DFT results

Q: What does LDA (VWN) give for monoclinic Fe3 Ni1 (P2/m) (+1% strain applied along the [100] axis)?
A: The magnetization M is 1.97 μB per atom.

Task: estimate the DFT (PBEsol) result for orthorhombic Al2 Co2 Ir1 Mn2 Pd1 (Imma).
Answer: magnetization M 1.13 μB per atom